{"compound": "B₂BaO₆Pt", "space_group": "R3̄, No. 148", "method": "a photodiode's simulation (drift-diffusion, with HSE06's gap and AMSET on r2SCAN's bands)", "photodiode cut-off frequency [GHz]": 0.18, "product of 3 dB bandwidth and QE [GHz]": 0.18, "J_sat [A/cm²]": 10.0, "QE at 248 nm [%]": 100}
{"compound": "ordered Hg₀.₇₅Zn₀.₂₅S", "space_group": "I4̄2m, No. 121", "system": "wavelength: 355, thickness: 2000, diameter: 50, bias: 3, gap: HSE06, bands: semilocal", "method": "a photodiode's simulation (drift-diffusion, with HSE06's gap and AMSET on r2SCAN's bands)", "photodiode cut-off frequency [GHz]": 12.65, "QE at 355 nm [%]": 100, "product of 3 dB bandwidth and QE [GHz]": 12.65, "J_sat [A/cm²]": 863.7}
{"compound": "yttrium indium selenide YInSe₃", "space_group": "Pnma, No. 62", "system": "wavelength: 670, thickness: 2000, diameter: 20, bias: 3, gap: HSE06, bands: semilocal, shift: 0.5", "method": "a photodiode's simulation (drift-diffusion from r2SCAN+rVV10 and HSE06, with an input set by hand)", "remark": "with an input set by hand", "photodiode cut-off frequency [GHz]": 0.54, "QE at 670 nm [%]": 20, "product of 3 dB bandwidth and QE [GHz]": 0.11, "J_sat [A/cm²]": 188.5}
{"compound": "GeTe₄Zr", "space_group": "Cmc2₁, No. 36", "system": "wavelength: 620, thickness: 100, diameter: 5, bias: 1.2, gap: HSE06, bands: hse06", "method": "a photodiode's simulation (drift-diffusion, with HSE06's gap and carriers and r2SCAN+rVV10's spectrum)", "photodiode cut-off frequency [GHz]": 100.55, "QE at 620 nm [%]": 86, "product of 3 dB bandwidth and QE [GHz]": 86.1012, "J_sat [A/cm²]": 109515}
{"compound": "NaInS2", "space_group": "R-3m", "system": "wavelength: 250, thickness: 2000, diameter: 50, bias: 3, gap: HSE06, bands: semilocal", "method": "a photodiode's simulation (drift-diffusion, with HSE06's gap and AMSET on r2SCAN's bands)", "photodiode cut-off frequency [GHz]": 2.48, "QE at 250 nm [%]": 100, "product of 3 dB bandwidth and QE [GHz]": 2.48, "J_sat [A/cm²]": 163.9}
{"compound": "caesium lead bromide", "space_group": "Pnma, No. 62", "method": "a photodiode's simulation (drift-diffusion, with HSE06's gap and AMSET on r2SCAN's bands)", "remark": "for evenly absorbed light, since the calculation absorbs none", "photodiode cut-off frequency [GHz]": 0.10, "J_sat [A/cm²]": 21.9}
{"compound": "BrFGe", "space_group": "Pnma, No. 62", "method": "a photodiode's simulation (drift-diffusion, with HSE06's gap and AMSET on r2SCAN's bands)", "remark": "for evenly absorbed light, since the calculation absorbs none", "photodiode cut-off frequency [GHz]": 0.30, "J_sat [A/cm²]": 159.2}
{"compound": "mercury thioindate", "space_group": "Fd3̄m, No. 227", "system": "wavelength: 355, thickness: 2000, diameter: 50, bias: 3, gap: HSE06, bands: hse06", "method": "a photodiode's simulation (drift-diffusion, with HSE06's gap and carriers and r2SCAN's spectrum)", "photodiode cut-off frequency [GHz]": 9.45, "QE at 355 nm [%]": 100, "product of 3 dB bandwidth and QE [GHz]": 9.45, "J_sat [A/cm²]": 598.8}
{"compound": "Ag3CdI3", "space_group": "C2/m", "method": "a photodiode's simulation (drift-diffusion, with HSE06's gap and AMSET on r2SCAN's bands)", "photodiode cut-off frequency [GHz]": 1.90, "product of 3 dB bandwidth and QE [GHz]": 1.90, "J_sat [A/cm²]": 57.7, "QE at 355 nm [%]": 100}
{"compound": "sodium cadmium oxide Na₄CdO₃", "space_group": "Cc, No. 9", "method": "a photodiode's simulation (drift-diffusion, with HSE06's gap and AMSET on r2SCAN's bands)", "photodiode cut-off frequency [GHz]": 2.31, "product of 3 dB bandwidth and QE [GHz]": 2.31, "J_sat [A/cm²]": 83.7, "QE at 248 nm [%]": 100}
{"compound": "magnesium zinc telluride Mg₂ZnTe₃", "space_group": "Cc, No. 9", "system": "wavelength: 355, thickness: 2000, diameter: 80, bias: 5, gap: HSE06, bands: semilocal, hole mobility: 270", "method": "a photodiode's simulation (drift-diffusion from r2SCAN+rVV10 and HSE06, with an input set by hand)", "remark": "with an input set by hand", "photodiode cut-off frequency [GHz]": 10.37, "QE at 355 nm [%]": 100, "product of 3 dB bandwidth and QE [GHz]": 10.37, "J_sat [A/cm²]": 580.0}
{"compound": "calcite-type indium(III) borate", "method": "a photodiode's simulation (drift-diffusion, with HSE06's gap and AMSET on r2SCAN's bands)", "photodiode cut-off frequency [GHz]": 3.77, "product of 3 dB bandwidth and QE [GHz]": 3.77, "J_sat [A/cm²]": 332.3, "QE at 193 nm [%]": 100}
{"compound": "Ag2WSe4", "space_group": "I-42m", "method": "a photodiode's simulation (drift-diffusion, with HSE06's gap and carriers and r2SCAN+rVV10's spectrum)", "remark": "for evenly absorbed light, since the calculation absorbs none", "photodiode cut-off frequency [GHz]": 13.56, "J_sat [A/cm²]": 4302.8}
{"compound": "beta-lead(II) tellurite", "method": "a photodiode's simulation (drift-diffusion, with HSE06's gap and AMSET on r2SCAN's bands)", "photodiode cut-off frequency [GHz]": 0.81, "product of 3 dB bandwidth and QE [GHz]": 0.81, "J_sat [A/cm²]": 188.3, "QE at 266 nm [%]": 100}
{"compound": "copper zirconium selenide Cu₂ZrSe₃", "space_group": "C2/m, No. 12", "method": "a photodiode's simulation (drift-diffusion, with HSE06's gap and carriers and r2SCAN+rVV10's spectrum)", "photodiode cut-off frequency [GHz]": 15.12, "product of 3 dB bandwidth and QE [GHz]": 1.29, "J_sat [A/cm²]": 6355.9}
{"compound": "calcium zirconium nitride CaZrN₂", "space_group": "R3̄m, No. 166", "method": "a photodiode's simulation (drift-diffusion, with HSE06's gap and carriers and r2SCAN's spectrum)", "remark": "for evenly absorbed light, since the calculation absorbs none", "photodiode cut-off frequency [GHz]": 41.52, "J_sat [A/cm²]": 51497.8}
{"compound": "bismuth sulphide", "space_group": "Pnma, No. 62", "method": "a photodiode's simulation (drift-diffusion, with HSE06's gap and carriers and r2SCAN's spectrum)", "remark": "for evenly absorbed light, since the calculation absorbs none", "photodiode cut-off frequency [GHz]": 0.86, "J_sat [A/cm²]": 821.9}
{"compound": "Cl₂PtTe", "space_group": "P1̄, No. 2", "method": "a photodiode's simulation (drift-diffusion, with HSE06's gap and carriers and r2SCAN+rVV10's spectrum)", "remark": "for evenly absorbed light, since the calculation absorbs none", "photodiode cut-off frequency [GHz]": 1.84, "J_sat [A/cm²]": 1145.1}
{"compound": "Sr3Ga2N4", "space_group": "Pnna", "system": "wavelength: 405, thickness: 2000, diameter: 50, bias: 3, gap: HSE06, bands: semilocal", "method": "a photodiode's simulation (drift-diffusion, with HSE06's gap and AMSET on r2SCAN's bands)", "photodiode cut-off frequency [GHz]": 2.86, "QE at 405 nm [%]": 100, "product of 3 dB bandwidth and QE [GHz]": 2.86, "J_sat [A/cm²]": 260.7}
{"compound": "ordered Cd₀.₈Zn₀.₂S", "space_group": "R3m, No. 160", "method": "a photodiode's simulation (drift-diffusion, with HSE06's gap and carriers and r2SCAN's spectrum)", "remark": "for evenly absorbed light, since the calculation absorbs none", "photodiode cut-off frequency [GHz]": 1.88, "J_sat [A/cm²]": 268.0}
{"compound": "mercury gallium sulfide Hg₅Ga₂S₈", "space_group": "I4̄m2, No. 119", "method": "a photodiode's simulation (drift-diffusion, with HSE06's gap and AMSET on r2SCAN's bands)", "photodiode cut-off frequency [GHz]": 5.83, "product of 3 dB bandwidth and QE [GHz]": 5.83, "J_sat [A/cm²]": 386.0, "QE at 355 nm [%]": 100}
{"compound": "BaCu2O2", "space_group": "I41/amd", "method": "a photodiode's simulation (drift-diffusion, with HSE06's gap and AMSET on r2SCAN's bands)", "photodiode cut-off frequency [GHz]": 2.22, "product of 3 dB bandwidth and QE [GHz]": 2.22, "J_sat [A/cm²]": 193.8, "QE at 248 nm [%]": 100}
{"compound": "copper scandium sulfide CuScS₂", "space_group": "R3̄m, No. 166", "method": "a photodiode's simulation (drift-diffusion, with HSE06's gap and AMSET on r2SCAN's bands)", "photodiode cut-off frequency [GHz]": 2.68, "product of 3 dB bandwidth and QE [GHz]": 2.68, "J_sat [A/cm²]": 152.5, "QE at 355 nm [%]": 100}
{"compound": "zinc-blende Ge₀.₅Si₀.₅", "method": "a photodiode's simulation (drift-diffusion, with HSE06's gap and carriers and r2SCAN's spectrum)", "remark": "for evenly absorbed light, since the calculation absorbs none", "photodiode cut-off frequency [GHz]": 125.95, "J_sat [A/cm²]": 56357.3}
{"compound": "lanthanum yttrium oxide La₃YO₆", "space_group": "Ia3̄, No. 206", "system": "wavelength: 193, thickness: 2000, diameter: 80, bias: 5, gap: HSE06, bands: semilocal", "method": "a photodiode's simulation (drift-diffusion, with HSE06's gap and AMSET on r2SCAN's bands)", "photodiode cut-off frequency [GHz]": 3.82, "QE at 193 nm [%]": 100, "product of 3 dB bandwidth and QE [GHz]": 3.82, "J_sat [A/cm²]": 452.2}
{"compound": "BaFS", "space_group": "C2/m, No. 12", "method": "a photodiode's simulation (drift-diffusion, with HSE06's gap and AMSET on r2SCAN's bands)", "remark": "for evenly absorbed light, since the calculation absorbs none", "photodiode cut-off frequency [GHz]": 0.12, "J_sat [A/cm²]": 25.5}
{"compound": "barium lutetium silver selenide BaLuAgSe₃", "space_group": "Cmcm, No. 63", "method": "a photodiode's simulation (drift-diffusion, with HSE06's gap and carriers and r2SCAN+rVV10's spectrum)", "remark": "for evenly absorbed light, since the calculation absorbs none", "photodiode cut-off frequency [GHz]": 2.98, "J_sat [A/cm²]": 891.0}
{"compound": "Ba3Sc2O5Br2", "space_group": "I4/mmm", "method": "a photodiode's simulation (drift-diffusion, with HSE06's gap and AMSET on r2SCAN's bands)", "photodiode cut-off frequency [GHz]": 2.52, "product of 3 dB bandwidth and QE [GHz]": 2.52, "J_sat [A/cm²]": 356.7, "QE at 193 nm [%]": 100}
{"compound": "As₁₆S₁₇", "space_group": "P1, No. 1", "method": "a photodiode's simulation (drift-diffusion, with HSE06's gap and AMSET on r2SCAN's bands)", "photodiode cut-off frequency [GHz]": 0.63, "product of 3 dB bandwidth and QE [GHz]": 0.63, "J_sat [A/cm²]": 20.4, "QE at 355 nm [%]": 100}
{"compound": "orthorhombic disilver chromate", "method": "a photodiode's simulation (drift-diffusion, with HSE06's gap and AMSET on r2SCAN's bands)", "photodiode cut-off frequency [GHz]": 0.05, "product of 3 dB bandwidth and QE [GHz]": 0.05, "J_sat [A/cm²]": 2.83, "QE at 248 nm [%]": 100}
{"compound": "ordered CdTe₀.₂₅S₀.₇₅", "space_group": "I4̄2m, No. 121", "system": "wavelength: 670, thickness: 2500, diameter: 30, bias: 5, gap: HSE06, bands: semilocal", "method": "a photodiode's simulation (drift-diffusion, with HSE06's gap and AMSET on r2SCAN's bands)", "photodiode cut-off frequency [GHz]": 9.68, "QE at 670 nm [%]": 100, "product of 3 dB bandwidth and QE [GHz]": 9.67, "J_sat [A/cm²]": 827.0}
{"compound": "CdClS₂Sb", "space_group": "Pnma, No. 62", "method": "a photodiode's simulation (drift-diffusion, with HSE06's gap and AMSET on r2SCAN's bands)", "photodiode cut-off frequency [GHz]": 1.64, "product of 3 dB bandwidth and QE [GHz]": 1.64, "J_sat [A/cm²]": 287.4, "QE at 355 nm [%]": 100}